Simulation summary

S at the asymmetric 61.9° grain boundary (1 -5 5)/(-7 -1 1) (Σ17) in fluorite CoSi2, lowest-energy configuration from the search, coverage 3.96 nm⁻²
functional: r²SCAN
remark: not checked against measurements; the solute changed the boundary's structure; counted from an added atom in the bulk, though it's lower there on a host's site
segregation energy from an interstitial site in bulk CoSi2 (negative if bound) (mean per solute atom): -1.36 eV